{"formula": "MoNi3O6", "sg": "C2", "xc": "r²SCAN+U", "remark": "the magnetic order is undecided", "magnetic moment per atom [μB/atom]": 0.20}
{"formula": "OsRuTe4", "sg": "P21/c", "xc": "r2SCAN", "shear modulus [GPa]": 91.5, "E-modulus [GPa]": 222}
{"formula": "Al3Hf3C5", "sg": "P63/mmc", "xc": "r2SCAN", "mass density [g/cc]": 8.60, "decomposition energy (negative if stable) [meV per atom]": -4, "cohesive energy E_c [eV/atom]": 6.89, "total density of states (TDOS) at E_F [per eV per atom]": 0.07}
{"formula": "TaB4", "sg": "P63/mmc", "xc": "r2SCAN", "incompressibility [GPa]": 268}
{"formula": "ZnMn2O4", "sg": "I41/a", "case": "double counting: following, kelvin: 600", "xc": "PBEsol+DMFT at 600 K, paramagnetic", "DMFT spectral gap in the paramagnetic state [eV]": 1.7, "largest dynamically screened local magnetic moment along a single axis in the paramagnetic phase (DMFT) [μB]": 3.9, "max. local √⟨m_z²⟩ (DMFT) [μB]": 3.97, "expt.": "ZnMn2O4 (spinel, I41/amd): band gap 1.7 eV (p-type)"}
{"formula": "CaKF3", "sg": "Pnma", "xc": "HSE06", "calculated band gap E_g [eV]": 8.97, "expt.": "band gap 10.86 eV"}
{"formula": "VCsCl6", "sg": "R-3m", "xc": "r²SCAN+rVV10", "heat of formation [eV/atom]": -1.56}
{"formula": "MnAg7O2", "sg": "C2/m", "xc": "r2SCAN", "volume [Å^3/atom]": 15.3}